Simulation summary

Within r2SCAN+rVV10, the reaction HfCl4 → HfCl3* + Cl* at a full inhibitor layer of butanethiol (bound by BuSH → C4H9S* + H*; 5.1 per nm²) on pristine C54-TiSi2(001) (1.57 nm² periodic slab model) (remark: not checked against measurements; an unconfirmed saddle; the inhibitors move aside, over an unknown barrier; the slab has a lower form) is found to have an apparent activation energy relative to the separated reactants of 1.80 eV, a ΔE‡ (from the adsorbed state) of 2.19 eV and a ΔETS, inhibited minus uninhibited surface, each at its best site of 5.19 eV.
The reaction MoF6 → MoF5* + F* (with one of the surface's O pulled off it and onto the Mo in the product's settled form) on OH-terminated amorphous HfO2 (6.7 OH nm⁻²) (1.19 nm² periodic slab model) was studied in rev-vdW-DF2//r2SCAN+rVV10 (remark: r2SCAN+rVV10 missed its lab check on barriers; a higher saddle may lie on the way; one patch of a glass that a learned potential made; other bonds change too), where its apparent activation energy relative to the separated reactants equals -1.61 eV.
Within r2SCAN on r2SCAN+rVV10 geometries, the reaction Si-C + H2S → Si-SH + H-C of one molecule with one Si-C bond in hydrogenated amorphous SiCN with 39 atomic percent hydrogen (simulated as Si36N22C28H54) (a single 1.92 Å bond, picked for its low TS energy, between the attacked Si (bound to 2 N, 2 C) and the leaving C (bound to 1 H, 3 Si, angles to the bond 93°, 102°, 146°)) (remark: barely checked against measurements; the glass is a bond-switching model; probably about 0.2 eV too low, to judge by coupled cluster on molecules; a higher saddle may lie on the way) is found to have a relative TS energy ΔETS (w.r.t. the gas-phase reactant and guest-free glass) of 0.94 eV and a reaction barrier measured from the molecule's most stable state beside the bond of 1.12 eV.
Within rev-vdW-DF2//r2SCAN+rVV10, the reaction HfI4 → HfI3* + I* on OH-terminated amorphous Al2O3 (7.2 OH nm⁻²) (1.11 nm² periodic slab model) (remark: r2SCAN+rVV10 missed its lab check on barriers; one patch of a glass that a learned potential made; other bonds change too; the slab has a lower form) is found to have an apparent activation energy relative to the separated reactants of -1.73 eV.
Within rev-vdW-DF2//r2SCAN+rVV10, the reaction O-Hf(NEtMe)3* + O3 → O-Hf(NEtMe)2(NMeCHMe-OOOH)* (oxidant's insertion; following O-H* + Hf(NEtMe)4 → O-Hf(NEtMe)3* + HNEtMe; the grafted Hf is bonded to one O and one OH of the surface) on α-cristobalite SiO2(101) surface with a single-silanol density of 4.9 nm⁻² (1.63 nm² simulation cell) (remark: not checked against measurements; a higher saddle may lie on the way; a spin crossing wasn't calculated; one determinant describes ozone poorly) is found to have a TS energy vs. separated reactants of -1.11 eV and a reverse barrier relative to an intermediate state of 1.24 eV.
The reaction Si-O + HF → Si-F + H-O of one molecule with one Si-O bond in H-containing amorphous SiOCN (11 at.% H, simulated as Si40O40N18C10H14) (at one 1.65 Å bond picked for a low transition state, with the attacked Si bonded to 1 O, 2 N and 1 C, and the leaving O to 2 Si at an angle of 121° to the bond) was studied in PBE0-D3(BJ) on r2SCAN+rVV10 geometries (remark: barely checked against measurements; the glass is a bond-switching model; probably about 0.2 eV too low, to judge by coupled cluster on molecules; the highest of 2 saddles), where its relative TS energy ΔETS (w.r.t. the gas-phase reactant and guest-free glass) equals 0.25 eV and its reaction barrier measured from the molecule's most stable state beside the bond equals 0.82 eV.
Within r2SCAN+rVV10, the reaction [C5H14NSi]* + Si2Cl6 → Cl* + [C5H14NSi]Si(SiCl3)Cl2* at a full inhibitor layer of (dimethylamino)trimethylsilane (bound by SiMe3(NMe2) → SiC5H14N* + ½ H2; 2.0 per nm²) on clean W(110) surface (1.48 nm² periodic slab model) (remark: not checked against measurements; an unconfirmed saddle) is found to have an apparent activation energy relative to the separated reactants of 0.55 eV and a ΔE‡ (from the adsorbed state) of 1.02 eV.
Within r2SCAN+rVV10, the reaction Si-C + NH3 → Si-NH2 + H-C of one molecule with one Si-C bond in organosilicate glass (SiCOH) with CH2 as a quarter of its bridges (modelled as Si32C16O48H32) (at one 1.88 Å bond picked for a low transition state, with the attacked Si bonded to 1 O and 3 C, and the leaving C to 2 H and 2 Si at angles of 103°, 112° and 120° to the bond) (remark: barely checked against measurements; the glass is a bond-switching model; probably about 0.2 eV too low, to judge by coupled cluster on molecules) is found to have a relative TS energy ΔETS (w.r.t. the gas-phase reactant and guest-free glass) of 1.55 eV and a reaction barrier measured from the molecule's most stable state beside the bond of 0.75 eV.
The reaction Ru(EtCp)2 → C14H17Ru* + H* (by C-H scission; Ru(EtCp)2 = bis(ethylcyclopentadienyl)ruthenium) at a full inhibitor layer of hexafluoroacetylacetone (enol) (bound by Hhfac → C5HO2F6* + ½ H2; 2.7 per nm²), less one molecule per cell, on clean Cu(111) surface (1.48 nm² periodic slab model) was studied in rev-vdW-DF2//r2SCAN+rVV10 (remark: not checked against measurements; an unconfirmed saddle; the inhibitors move aside, over an unknown barrier), where its apparent activation energy relative to the separated reactants equals 0.73 eV, its ΔE‡ (from the adsorbed state) equals 1.83 eV and its ΔETS, inhibited minus uninhibited surface, each at its best site equals 0.39 eV.
The reaction RuO4 → RuO3* + O* at a full inhibitor layer of trichloro(propyl)silane (bound by Si(nPr)Cl3 → SiC3H7Cl2* + Cl*; 1.7 per nm²) on bare TiN(100) slab (1.78 nm² periodic slab model) was studied in r2SCAN+rVV10 (remark: not checked against measurements; its electronic state is in doubt), where its apparent activation energy relative to the separated reactants equals -4.49 eV, its ΔE‡ (from the adsorbed state) equals 1.78 eV, its ΔETS, inhibited minus uninhibited surface, each at its best site equals 2.49 eV and its reaction energy to the adsorbed products, relative to the separated reactants equals -4.96 eV.
Within optB88-vdW//r2SCAN+rVV10, the reaction Hf(NMe2)4 → Hf(NMe2)3* + NMe2* (Hf(NMe2)4 = tetrakis(dimethylamido)hafnium) at a full inhibitor layer of acetylacetone (enol) (bound by Hacac → C5H7O2* + ½ H2; 2.7 per nm²) on clean Co(0001) surface (1.47 nm² periodic slab model) (remark: not checked against measurements; a structure isn't fully relaxed; from a constrained structure, not a true saddle) is found to have an apparent activation energy relative to the separated reactants of 2.70 eV and a ΔE‡ (from the adsorbed state) of 3.60 eV.
Within optB88-vdW//r2SCAN+rVV10, the reaction HfCl4 → HfCl3* + Cl* at a full inhibitor layer of aniline (bound by aniline → aniline*; 1.8 per nm²) on bare Pt(111) (1.67 nm² cell) (remark: not checked against measurements; the top may be a constrained point on the way into the layer) is found to have an apparent activation energy relative to the separated reactants of -0.87 eV and a ΔETS, inhibited minus uninhibited surface, each at its best site of 0.35 eV.
Within r2SCAN on r2SCAN+rVV10 geometries, the reaction Si-CH3 + HCl → Si-Cl + CH4 of one molecule with one Si-CH3 bond in methyl-terminated OSG (SiCOH) with Me/Si ≈ 0.67 (Si27C18O45H54 cell) (a single 1.84 Å bond, picked for its low TS energy, between the attacked Si (bound to 3 O, 1 C) and the leaving C (bound to 3 H, 1 Si, angles to the bond 109°, 112°, 112°)) (remark: barely checked against measurements; the glass is a bond-switching model; probably about 0.2 eV too low, to judge by coupled cluster on molecules) is found to have a relative TS energy ΔETS (w.r.t. the gas-phase reactant and guest-free glass) of 1.49 eV and a reaction barrier measured from the molecule's most stable state beside the bond of 1.65 eV.
Within optB88-vdW//r2SCAN+rVV10, the reaction O-H* + Mo(C6H6)2 → O-Mo(C6H6)(C6H6·H)* on hydroxylated m-ZrO2(-111) surface (4.5 bridging OH/nm²) (1.33 nm² periodic slab model) (remark: r2SCAN+rVV10 missed its lab check on barriers; a lower path may exist; a structure isn't fully relaxed; from a constrained structure, not a true saddle) is found to have an apparent activation energy relative to the separated reactants of 1.72 eV.
The reaction [C3H4F3S]* + MoO2Cl2 → Cl* + [C3H4F3S]MoO2Cl at a full inhibitor layer of CF3C2H4SH (bound by CF3C2H4SH + NH2* → C3H4SF3* + NH3; 3.4 per nm²) on amorphous Si3N4 with 4.3 NH2 and 4.3 NH per nm² (1.16 nm² cell) was studied in ωB97M-V//r2SCAN+rVV10 (remark: not checked against measurements; from a constrained structure, not a true saddle; its edge-sharing tetrahedra may be unusually reactive; one patch of a glass that a learned potential made; the slab has a lower form; the true top may be higher), where its apparent activation energy relative to the separated reactants equals -0.29 eV and its ΔE‡ (from the adsorbed state) equals 0.28 eV.
The reaction Si-O + H2O → Si-OH + H-O of one molecule with one Si-O bond in fluorosilicate glass (SiOF) with 7 atomic percent fluorine (model composition Si36F8O68) (avg. over 3 typical bond sites) was studied in PBE0-D3(BJ) on r2SCAN+rVV10 geometries (remark: barely checked against measurements; the glass is a bond-switching model; probably about 0.2 eV too low, to judge by coupled cluster on molecules), where its relative TS energy ΔETS (w.r.t. the gas-phase reactant and guest-free glass) equals 1.42 eV and its reaction barrier measured from the molecule's most stable state beside the bond equals 1.56 eV.
Within optB88-vdW//r2SCAN+rVV10, the reaction Ru(PhEt)(Et-chd) → Ru(PhEt)* + Et-chd* (Ru(PhEt)(Et-chd) = (1-ethyl-1,4-cyclohexadiene)(ethylbenzene)ruthenium) at a full inhibitor layer of butanethiol (bound by BuSH → C4H9S* + ½ H2; 5.7 per nm²), less one molecule per cell, on clean Ru(0001) surface (1.57 nm² periodic slab model) (remark: not checked against measurements; from a constrained structure, not a true saddle) is found to have an apparent activation energy relative to the separated reactants of 4.34 eV, a ΔE‡ (from the adsorbed state) of 5.40 eV and a ΔETS, inhibited minus uninhibited surface, each at its best site of 6.15 eV.
Within rev-vdW-DF2//r2SCAN+rVV10, the reaction Ru(C6H6)(chd) → C12H13Ru* + H* (by C-H scission; Ru(C6H6)(chd) = (benzene)(1,3-cyclohexadiene)ruthenium) on clean Mo(110) surface (1.12 nm² periodic slab model) (remark: r2SCAN+rVV10 missed its lab check on barriers) is found to have an apparent activation energy relative to the separated reactants of -3.27 eV.
Within rev-vdW-DF2 on r2SCAN+rVV10 geometries, the reaction Si-O + H2O → Si-OH + H-O of one molecule with one Si-O bond in amorphous Al2SiO5 (at one 1.57 Å bond picked for a low transition state, with the attacked Si bonded to 4 O, and the leaving O to 1 Si and 1 Al at an angle of 147° to the bond) (remark: barely checked against measurements; a learned potential made the glass; other bonds change too; probably about 0.2 eV too low, to judge by coupled cluster on molecules; the search is unsure in glasses with a metal; the attacked bond doesn't fully break) is found to have a relative TS energy ΔETS (w.r.t. the gas-phase reactant and guest-free glass) of -0.27 eV.
The reaction Si-O + H2O → Si-OH + H-O of one molecule with one Si-O bond in amorphous CaMgSi2O6 network (one typical bond, r(Si–O) = 1.68 Å, CN(attacked Si) = 4 O, CN(leaving O) = 2 Si + 1 Ca, θ at O = 89°, 124° relative to the bond) was studied in rev-vdW-DF2 on r2SCAN+rVV10 geometries (remark: barely checked against measurements; a learned potential made the glass; other bonds change too; probably about 0.2 eV too low, to judge by coupled cluster on molecules; the search is unsure in glasses with a metal; includes a lasting rearrangement of the glass), where its relative TS energy ΔETS (w.r.t. the gas-phase reactant and guest-free glass) equals 1.31 eV.
The reaction Si-CH3 + H2O → Si-OH + CH4 of one molecule with one Si-CH3 bond in organosilicate glass (SiCOH) with one methyl group to each Si (modelled as Si22C22O33H66) (at one 1.84 Å bond picked as typical, with the attacked Si bonded to 3 O and 1 C, and the leaving C to 3 H and 1 Si at angles of 109°, 111° and 113° to the bond) was studied in rev-vdW-DF2 on r2SCAN+rVV10 geometries (remark: barely checked against measurements; the glass is a bond-switching model; probably about 0.2 eV too low, to judge by coupled cluster on molecules), where its relative TS energy ΔETS (w.r.t. the gas-phase reactant and guest-free glass) equals 1.87 eV and its reaction barrier measured from the molecule's most stable state beside the bond equals 1.85 eV.
The reaction Hf-O + NH3 → Hf-NH2 + H-O of one molecule with one Hf-O bond in amorphous HfSiO4 network (minimum over the sampled bonds of this type) was studied in PBE0-D3(BJ) on r2SCAN+rVV10 geometries (remark: barely checked against measurements; a learned potential made the glass; probably about 0.2 eV too low, to judge by coupled cluster on molecules; the search is unsure in glasses with a metal; the attacked bond doesn't fully break), where its relative TS energy ΔETS (w.r.t. the gas-phase reactant and guest-free glass) equals -0.23 eV.
The reaction O-H* + HfCl4 → O-HfCl3* + HCl at a full inhibitor layer of trimethoxy(propyl)silane (bound by Si(nPr)(OMe)3 + H* → SiC5H13O2* + CH4O; 2.0 per nm²), less one molecule per cell, on amorphous TiO2 with 4.1 OH per nm² (1.46 nm² cell) was studied in HSE06-D3(BJ)//r2SCAN+rVV10 (remark: not checked against measurements; an unconfirmed saddle; one patch of a glass that a learned potential made), where its apparent activation energy relative to the separated reactants equals -1.37 eV, its ΔE‡ (from the adsorbed state) equals 0.72 eV and its ΔETS, inhibited minus uninhibited surface, each at its best site equals 0.30 eV.